PBE0 run on LuTaSe4 (P2/c) finished: calculated band gap = 1.79 eV
PBEsol+D3 run on Cu3ZnMg2Sr2Si4 (Cm) finished: calculated band gap = 0.00 eV